First-principles data

Crystal & Space group & Case & Functional & Remark & Result & measured \\
\hline
orthorhombic Fe$_{5}$Ga & Cmmm, #65 & - & r2SCAN & - & bulk modulus 152 GPa & - \\
triclinic FeO & P-1, #2 & - & r2SCAN+U & - & ρ 5.83 g cm⁻³; energy relative to competing phases 19 meV atom⁻¹ & FeO (Fm-3m): density = 5.721 g/cm³ \\
monoclinic LaAs$_{2}$ & P2$_{1}$/c, #14 & - & HSE06 & - & magnetic moment per atom 0.00 Bohr magnetons per atom & - \\
orthorhombic BaCaF$_{4}$ & Cmc2$_{1}$, #36 & - & r2SCAN & - & magnetic moment per atom 0.00 Bohr magnetons per atom & - \\
trigonal La$_{3}$In$_{5}$TaO$_{14}$ & P321, #150 & - & r2SCAN & - & ρ 6.63 g cm⁻³; energy relative to competing phases 183 meV atom⁻¹; cohesive energy of the solid 5.59 eV per atom; density of states at the Fermi energy 0.04 per eV per atom & - \\
triclinic KMnPO$_{4}$ & P-1, #2 & - & PBEsol+DMFT at 600 K, paramagnetic & - & maximum DMFT instantaneous local moment √⟨m_z²⟩ 4.87 μB; maximum persistent local magnetic moment along one axis in the paramagnetic state (DMFT) 4.86 μB; calculated energy gap of the paramagnetic state from dynamical mean-field theory 5.01 eV & - \\
cubic BaInO$_{3}$ & Pm-3m, #221 & - & r2SCAN & - & bulk modulus 118 GPa & - \\
cubic ZrPtGe & F-43m, #216 & - & HSE06 & - & calculated direct gap E$_{g}$^dir 2.47 eV; ρ 10.24 g cm⁻³; energy relative to competing phases -231 meV atom⁻¹ & - \\
cubic LiMgAl$_{2}$ & Fm-3m, #225 & - & r2SCAN & - & calculated energy band gap 0.00 eV & - \\
orthorhombic (N$_{2}$H$_{6}$)(AsF$_{3}$)F$_{2}$ & Pnn2, #34 & (010) surface & r2SCAN & - & surface energy 0.11 J/m² & - \\
monoclinic Ni$_{6}$(P$_{3}$O$_{10}$)(P$_{2}$O$_{7}$)$_{2}$ & P2$_{1}$/m, #11 & - & r2SCAN+U & not an altermagnet & transport spin polarization for the optimal current direction 0.00 %; largest altermagnetic splitting between spin-up and spin-down bands 0.00 eV; mean altermagnetic spin-splitting energy ⟨ΔE⟩ 0.000 eV & - \\
tetragonal KGa$_{3}$ & I-4m2, #119 & - & HSE06 & - & calculated direct gap E$_{g}$^dir 0.68 eV & - \\
tetragonal TiFeNi$_{14}$ & P4/mmm, #123 & - & r2SCAN & - & magnetic moment per atom 0.70 Bohr magnetons per atom & - \\
orthorhombic Ta$_{4}$BeB$_{3}$ & Pmm2, #25 & (112) surface & r2SCAN & - & surface energy 3.63 J/m² & - \\
ZnAl2GeN4 & Pmn21 & (230) surface & r2SCAN & - & surface energy 2.12 J/m² & - \\
tetragonal Mo$_{2}$FeB$_{2}$ & P4/mbm, #127 & (100) surface & r2SCAN & - & surface energy 3.30 J/m² & - \\
paraelectric K$_{2}$SeO$_{4}$ & - & - & HSE06 & - & calculated energy band gap 5.99 eV & - \\
orthorhombic Li$_{8}$Bi$_{2}$Te & Immm, #71 & - & HSE06 & - & calculated direct gap E$_{g}$^dir 1.12 eV & - \\
perovskite LaTiO$_{3}$ & Pnma, #62 & - & r2SCAN & - & bulk modulus 170 GPa & - \\
monoclinic FeVTe$_{3}$ & P2$_{1}$/m, #11 & - & r2SCAN+rVV10 & - & mean atomic volume 25.9 Å3/atom & - \\
triclinic Ag$_{2}$CdSnTe$_{3}$S & P1, #1 & light: lamp, lifetime: 1, gap: HSE06, bands: semilocal & HSE06, with r2SCAN's spin-orbit correction & - & calculated band gap E$_{g}$ in the photovoltaic cell 0.77 eV & - \\
triclinic LaI$_{4}$ & P-1, #2 & (001) surface & DD-RSH-CAM, as a correction to r2SCAN+rVV10 & - & DD-RSH-CAM ionization potential 7.18 eV; electron affinity χ calculated with DD-RSH-CAM 4.50 eV & - \\
rhombohedral TaNbC$_{2}$ & R-3m, #166 & - & derived from the RPA on the volume (on r2SCAN's orbitals) & - & theoretical density from the RPA equilibrium volume 11.16 g cm⁻³ & - \\
tetragonal LaNiN & P4$_{2}$/mmc, #131 & - & r2SCAN & - & elastic shear modulus 47 GPa; Young's modulus E 126 GPa & - \\
trigonal K$_{3}$YSb$_{2}$O$_{6}$ & P-3m1, #164 & (0001) surface & r2SCAN & - & surface energy 0.29 J/m² & - \\
Rb2HfF6 & P-3m1 & - & derived from r2SCAN and from the RPA on formation and cohesion (on r2SCAN's orbitals) & - & formation energy difference (RPA − DFT) 0.081 eV per atom & - \\
monoclinic Sr(SH)I & P2$_{1}$/m, #11 & - & r2SCAN+rVV10 & - & bulk modulus 26 GPa & - \\
triclinic Ge$_{5}$Si$_{11}$ & P1, #1 & - & r2SCAN & - & elastic shear modulus 65 GPa; Young's modulus E 158 GPa & - \\
tetragonal Fe$_{8}$Si & I4/mmm, #139 & - & r2SCAN & not an altermagnet & transport spin polarization for the optimal current direction 0.00 %; largest altermagnetic splitting between spin-up and spin-down bands 0.00 eV; mean altermagnetic spin-splitting energy ⟨ΔE⟩ 0.000 eV & - \\
orthorhombic GeIrO$_{4}$ & Cmmm, #65 & - & r2SCAN & the magnetic order is undecided & magnetic moment per atom 0.00 Bohr magnetons per atom & - \\
layered α-LiAlO$_{2}$ & - & - & AFQMC on cohesion (with the RPA's size correction) & - & atomisation energy per atom calculated with AFQMC 5.70 eV per atom; relative correlation contribution to the cohesive energy 30 % & - \\
Ti$_{2}$AlC MAX phase & P6$_{3}$/mmc, #194 & - & r2SCAN & - & bulk modulus 147 GPa & bulk modulus = 144 GPa (MAX phase) \\